Calculated properties

Crystal, Symmetry, System, Functional, Remark, Result
Al3Lu, Pm-3m, "antisite disorder, chemical long-range order 0.00 on a scale from 0 for random to 1 for ordered, stationary atoms, mean over directions", LDA + Kubo-Greenwood on PBEsol geometries, "not checked against measurements; the lattice partly rebuilt itself on relaxing; a cell changed shape, which a film might not allow", residual resistivity 103 μΩ cm
TaSi2, P6222, "randomly placed interstitial O atoms, 12.2 per 100 lattice sites, atoms at rest, averaged over directions", PBEsol + Kubo-Greenwood, not checked against measurements; the interstitials may not be on their most stable site; another site could change it twofold or more, residual resistivity 257 μΩ cm; residual resistivity per defect concentration 21 μΩ cm per % of sites
TiC, Fm-3m, "randomly placed H atoms on C sites, 5.8 per 100 lattice sites, or 12% of the C sites, atoms at rest, averaged over directions", LDA + Kubo-Greenwood on PBEsol geometries, not checked against measurements, residual resistivity 195 μΩ cm; residual resistivity per defect concentration 34 μΩ cm per % of sites
aluminium, Fm-3m, "randomly placed interstitial O atoms, defect-to-lattice-site ratio 2.9:100, frozen ions, orientationally averaged", LDA + Kubo-Greenwood on PBEsol geometries, not checked against measurements, residual resistivity 8.3 μΩ cm; residual resistivity per defect concentration 2.9 μΩ cm per % of sites
titanium mononitride, Fm-3m, "randomly placed Ti vacancies, mean over directions with stationary atoms, defect-to-lattice-site ratio 5.8:100, or 12% of the titanium positions", LDA + Kubo-Greenwood on PBEsol geometries, not checked against measurements, residual resistivity 62.0 μΩ cm; residual resistivity per defect concentration 11 μΩ cm per % of sites
tantalum mononitride, P-6m2, "randomly placed N vacancies, mean over directions with stationary atoms, defect-to-lattice-site ratio 11.8:100, or 24% of the nitrogen positions", LDA + Kubo-Greenwood on PBEsol geometries, "not checked against measurements; unreliable and perhaps mostly an artifact, as the method gives even the perfect crystal a sizable resistivity; the host has few or slow carriers, so it may be off severalfold", residual resistivity 463 μΩ cm; residual resistivity per defect concentration 39 μΩ cm per % of sites
Ti, P63/mmc, "randomly placed interstitial H atoms, 3.1 per 100 lattice sites, atoms at rest, averaged over directions", LDA + Kubo-Greenwood on PBEsol geometries, "not checked against measurements; the extrapolation to zero broadening is over 20% unsure; unreliable and perhaps mostly an artifact, as the method gives even the perfect crystal a sizable resistivity", residual resistivity 19.7 μΩ cm; residual resistivity per defect concentration 6.3 μΩ cm per % of sites
NiSi, Pnma, "randomly placed C atoms on Si sites, 3.1 per 100 lattice sites, or 6% of the Si sites, atoms at rest, averaged over directions", LDA + Kubo-Greenwood on PBEsol geometries, not checked against measurements, residual resistivity 24.9 μΩ cm; residual resistivity per defect concentration 8.0 μΩ cm per % of sites
YAl, Cmcm, "randomly placed Y atoms on Al sites, mean over directions with stationary atoms, defect-to-lattice-site ratio 6.2:100, or 12% of the aluminum positions", LDA + Kubo-Greenwood on PBEsol geometries, "not checked against measurements; even the perfect host changes shape in PBEsol, so it may not keep this structure; a cell changed shape, which a film might not allow", residual resistivity 151 μΩ cm; residual resistivity per defect concentration 24 μΩ cm per % of sites
amorphous phase of Cu65N35, -, "quenched from the melt, no thermal motion", r2SCAN + Kubo-Greenwood on PBEsol geometries, "this method missed its lab check on glasses; the cells have too few levels near the Fermi level for a sure extrapolation; the true value may be far higher, owing to localization; some light atoms bonded to each other; partly a metal with trapped N2 molecules; its elements have begun to separate, so it may depend on the cell's size; not fully relaxed; a learned potential made the glass", residual resistivity 845 μΩ cm
Cu, Fm-3m, "randomly placed interstitial B atoms, 2.9 per 100 lattice sites, atoms at rest, averaged over directions", r2SCAN + Kubo-Greenwood on PBEsol geometries, not checked against measurements, residual resistivity 12.4 μΩ cm; residual resistivity per defect concentration 4.3 μΩ cm per % of sites
tungsten monocarbide, P-6m2, "randomly placed Si atoms on W sites, mean over directions with stationary atoms, defect-to-lattice-site ratio 5.9:100, or 12% of the tungsten positions", LDA + Kubo-Greenwood on PBEsol geometries, "not checked against measurements; the true value may be far higher, owing to localization; some light atoms bonded to each other", residual resistivity 374 μΩ cm; residual resistivity per defect concentration 64 μΩ cm per % of sites
rhodium aluminide, Pm-3m, "randomly placed F atoms on Rh sites, mean over directions with stationary atoms, defect-to-lattice-site ratio 2.8:100, or 6% of the rhodium positions", PBEsol + Kubo-Greenwood, not checked against measurements; many defects may have changed form on relaxing, residual resistivity 75.6 μΩ cm; residual resistivity per defect concentration 27 μΩ cm per % of sites
dinickel silicide, Pnma, "randomly placed interstitial O atoms, defect-to-lattice-site ratio 12.0:100, frozen ions, orientationally averaged", LDA + Kubo-Greenwood on PBEsol geometries, "not checked against measurements; a cell changed shape, which a film might not allow; not fully relaxed", residual resistivity 188 μΩ cm; residual resistivity per defect concentration 16 μΩ cm per % of sites
nickel monoaluminide, Pm-3m, "randomly placed Ni vacancies, mean over directions with stationary atoms, defect-to-lattice-site ratio 11.8:100, or 24% of the nickel positions", r2SCAN + Kubo-Greenwood on PBEsol geometries, not checked against measurements, residual resistivity 40.4 μΩ cm; residual resistivity per defect concentration 3.4 μΩ cm per % of sites
Mo3Al, Pm-3n, "randomly placed Mo atoms on Al sites, mean over directions with stationary atoms, defect-to-lattice-site ratio 6.2:100, or 25% of the aluminum positions", r2SCAN + Kubo-Greenwood on PBEsol geometries, not checked against measurements, residual resistivity 91.1 μΩ cm; residual resistivity per defect concentration 15 μΩ cm per % of sites
amorphous phase of Sc20Al80, -, "quenched from the melt, no thermal motion", r2SCAN + Kubo-Greenwood on PBEsol geometries, this method missed its lab check on glasses; a learned potential made the glass, residual resistivity 94.2 μΩ cm
Mo, Im-3m, "randomly placed Si atoms on Mo sites, 6.0 per 100 lattice sites, atoms at rest, averaged over directions", LDA + Kubo-Greenwood on PBEsol geometries, not checked against measurements, residual resistivity 41.0 μΩ cm; residual resistivity per defect concentration 6.8 μΩ cm per % of sites
NbSi2, P6222, "antisite disorder, long-range order parameter 0.76, where 1 is ordered and 0 random, atoms at rest, averaged over directions", PBEsol + Kubo-Greenwood, not checked against measurements, residual resistivity 202 μΩ cm
titanium disilicide, Cmcm, "randomly placed Si atoms on Ti sites, mean over directions with stationary atoms, defect-to-lattice-site ratio 3.0:100, or 9% of the titanium positions", r2SCAN + Kubo-Greenwood on PBEsol geometries, not checked against measurements; many defects may have changed form on relaxing, residual resistivity 89.2 μΩ cm; residual resistivity per defect concentration 29 μΩ cm per % of sites
ruthenium monoaluminide, Pm-3m, "randomly placed Cu atoms on Ru sites, mean over directions with stationary atoms, defect-to-lattice-site ratio 6.1:100, or 12% of the ruthenium positions", r2SCAN + Kubo-Greenwood on PBEsol geometries, not checked against measurements, residual resistivity 25.9 μΩ cm; residual resistivity per defect concentration 4.2 μΩ cm per % of sites
amorphous RuSi, -, "melt-quenched, atoms at rest", LDA + Kubo-Greenwood on PBEsol geometries, "the same calculation in r2SCAN missed its lab check on glasses; the true value may be far higher, owing to localization; a learned potential made the glass", residual resistivity 364 μΩ cm
PdAl, P213, "randomly placed Pd atoms on Al sites, mean over directions with stationary atoms, defect-to-lattice-site ratio 6.2:100, or 12% of the aluminum positions", PBEsol + Kubo-Greenwood, not checked against measurements, residual resistivity 55.3 μΩ cm; residual resistivity per defect concentration 8.8 μΩ cm per % of sites
W5Si3, I4/mcm, "randomly placed W vacancies, 6.2 per 100 lattice sites, or 10% of the W sites, atoms at rest, averaged over directions", r2SCAN + Kubo-Greenwood on PBEsol geometries, "not checked against measurements; spin-orbit coupling, which is left out, would probably raise it", residual resistivity 175 μΩ cm; residual resistivity per defect concentration 28 μΩ cm per % of sites